Simulation summary

Task: estimate the r²SCAN result for SnTaO$_{3}$ (C2).
Answer: average phonon wavenumber 330 cm-1, equivalent Debye temperature for the first phonon frequency moment 632 K, width of the widest forbidden frequency range between phonon bands 50 cm-1, ZPVE 61.3 meV/atom and mass-specific isochoric heat capacity at 298 K 0.280 kJ/(kg K)

Task: estimate the r2SCAN+rVV10 result for BaTb$_{2}$S$_{4}$ (Pnma).
Answer: centroid of the Ba-projected phonon DOS 93 cm-1, centroid of the Tb-projected phonon DOS 108 cm-1 and centroid of the S-projected phonon DOS 224 cm-1

Q: What does r2SCAN+rVV10 give for orthorhombic C2H8B2F6LiNO (Cmcm, No. 63)?
A: The centroid of the Li-projected phonon DOS is 364 cm-1, the centroid of the B-projected phonon DOS is 902 cm-1, the centroid of the C-projected phonon DOS is 762 cm-1, the centroid of the O-projected phonon DOS is 410 cm-1, the centroid of the N-projected phonon DOS is 834 cm-1 and the centroid of the H-projected phonon DOS is 1683 cm-1.

Task: estimate the r2SCAN+U result for Ba$_{4}$NdMn$_{3}$O$_{12}$ (R-3m).
Answer: centroid of the Ba-projected phonon DOS 86 cm-1, centroid of the Nd-projected phonon DOS 143 cm-1, centroid of the Mn-projected phonon DOS 316 cm-1 and centroid of the O-projected phonon DOS 368 cm-1

Q: What does r²SCAN give for ZrMn$_{6}$Ge$_{6}$ (P6/mmm)?
A: The centroid of the Zr-projected phonon DOS is 158 cm-1, the centroid of the Mn-projected phonon DOS is 235 cm-1 and the centroid of the Ge-projected phonon DOS is 171 cm-1.

Q: What does r²SCAN give for GeO$_{2}$ (I-4m2)?
A: The centroid of the Ge-projected phonon DOS is 301 cm-1 and the centroid of the O-projected phonon DOS is 491 cm-1.

Q: What does r²SCAN give for SrHg$_{2}$F$_{8}$ (I422)?
A: The centroid of the Sr-projected phonon DOS is 136 cm-1, the centroid of the Hg-projected phonon DOS is 112 cm-1 and the centroid of the F-projected phonon DOS is 253 cm-1.

Task: estimate the r2SCAN+U result for HfV2F8 (C2/m).
Answer: centroid of the Hf-projected phonon DOS 162 cm-1, centroid of the V-projected phonon DOS 251 cm-1 and centroid of the F-projected phonon DOS 302 cm-1

Q: What does r²SCAN give for MnPdAs (P-62m)?
A: The centroid of the Mn-projected phonon DOS is 127 cm-1, the centroid of the Pd-projected phonon DOS is 94 cm-1 and the centroid of the As-projected phonon DOS is 157 cm-1.

Task: estimate the r²SCAN result for HoPO$_{4}$ (I4$_{1}$/amd).
Answer: centroid of the Ho-projected phonon DOS 148 cm-1, centroid of the P-projected phonon DOS 655 cm-1 and centroid of the O-projected phonon DOS 521 cm-1

Q: What does r2SCAN+rVV10 give for CsBi2CuS4 (Cmc21)?
A: The centroid of the Cs-projected phonon DOS is 66 cm-1, the centroid of the Bi-projected phonon DOS is 72 cm-1, the centroid of the Cu-projected phonon DOS is 108 cm-1 and the centroid of the S-projected phonon DOS is 196 cm-1.

Task: estimate the r2SCAN+rVV10 result for CdAl$_{4}$Sb$_{4}$S (R3m).
Answer: centroid of the Cd-projected phonon DOS 89 cm-1, centroid of the Al-projected phonon DOS 288 cm-1, centroid of the Sb-projected phonon DOS 121 cm-1 and centroid of the S-projected phonon DOS 230 cm-1

Task: estimate the r2SCAN+rVV10 result for CrMoSe2S2 (P-6m2).
Answer: centroid of the Cr-projected phonon DOS 261 cm-1, centroid of the Mo-projected phonon DOS 238 cm-1, centroid of the Se-projected phonon DOS 165 cm-1 and centroid of the S-projected phonon DOS 313 cm-1

Task: estimate the r²SCAN result for CsCl-type LiAg (Pm-3m).
Answer: centroid of the Li-projected phonon DOS 327 cm-1 and centroid of the Ag-projected phonon DOS 72 cm-1

Q: What does r²SCAN give for VCo$_{2}$Ni (R-3m)?
A: The centroid of the V-projected phonon DOS is 225 cm-1, the centroid of the Co-projected phonon DOS is 227 cm-1 and the centroid of the Ni-projected phonon DOS is 209 cm-1.

Task: estimate the r²SCAN result for ThB$_{2}$O$_{5}$ (C2/c).
Answer: centroid of the Th-projected phonon DOS 126 cm-1, centroid of the B-projected phonon DOS 905 cm-1 and centroid of the O-projected phonon DOS 477 cm-1

Task: estimate the r2SCAN+rVV10 result for Tl$_{2}$PdCl$_{4}$ (P4/mmm).
Answer: centroid of the Tl-projected phonon DOS 44 cm-1, centroid of the Pd-projected phonon DOS 149 cm-1 and centroid of the Cl-projected phonon DOS 170 cm-1

Q: What does r²SCAN give for ZrF$_{4}$ (P4$_{2}$/m)?
A: The centroid of the Zr-projected phonon DOS is 250 cm-1 and the centroid of the F-projected phonon DOS is 319 cm-1.

Task: estimate the r²SCAN result for Ca$_{3}$VN$_{3}$ (Cmcm).
Answer: centroid of the Ca-projected phonon DOS 210 cm-1, centroid of the V-projected phonon DOS 334 cm-1 and centroid of the N-projected phonon DOS 429 cm-1

Task: estimate the r2SCAN+rVV10 result for Ca$_{3}$Cu$_{2}$O$_{4}$Br$_{2}$ (I4/mmm).
Answer: centroid of the Ca-projected phonon DOS 201 cm-1, centroid of the Cu-projected phonon DOS 228 cm-1, centroid of the O-projected phonon DOS 380 cm-1 and centroid of the Br-projected phonon DOS 104 cm-1

Task: estimate the r2SCAN+U result for Sc$_{2}$AlMoO$_{6}$ (R3).
Answer: centroid of the Sc-projected phonon DOS 284 cm-1, centroid of the Al-projected phonon DOS 389 cm-1, centroid of the Mo-projected phonon DOS 232 cm-1 and centroid of the O-projected phonon DOS 456 cm-1

Task: estimate the r2SCAN+U result for Mg$_{2}$MnSbO$_{6}$ (P1).
Answer: centroid of the Mg-projected phonon DOS 331 cm-1, centroid of the Mn-projected phonon DOS 275 cm-1, centroid of the Sb-projected phonon DOS 240 cm-1 and centroid of the O-projected phonon DOS 459 cm-1

Task: estimate the r2SCAN+rVV10 result for Tl3PS4 (Pnma).
Answer: centroid of the Tl-projected phonon DOS 44 cm-1, centroid of the P-projected phonon DOS 394 cm-1 and centroid of the S-projected phonon DOS 218 cm-1

Q: What does r2SCAN+rVV10 give for Ag$_{2}$CdGeTe$_{2}$Se$_{2}$ (Fmm2)?
A: The average phonon wavenumber is 117 cm-1, the equivalent Debye temperature for the first phonon frequency moment is 224 K, the width of the widest forbidden frequency range between phonon bands is 43 cm-1, the ZPVE is 21.7 meV/atom and the mass-specific isochoric heat capacity at 298 K is 0.237 kJ/(kg K).